Calculated properties

Formula, Symmetry, Theory, Result
V-Cr-Rh compound V2CrRh, "P4/mmm, #123", r²SCAN, elastic constant (C11) 293 GPa; elastic constant (C12) 92.8 GPa; elastic constant (C13) 91.7 GPa; elastic constant (C33) 279 GPa; elastic constant (C44) 91.2 GPa; elastic constant (C66) 71.7 GPa
zirconium rhodium silicide ZrRh2Si2, "P2_1/m, #11", r²SCAN, elastic constant (C46) -24.4 GPa
titanium vanadium carbide Ti2V2C3, "C2/m, #12", r²SCAN, elastic constant (C46) -12.8 GPa
Hf3Ru3SiP2, "P-62m, #189", r²SCAN, elastic constant (C11) 387 GPa; elastic constant (C12) 137 GPa; elastic constant (C13) 170 GPa; elastic constant (C33) 338 GPa; elastic constant (C44) 121 GPa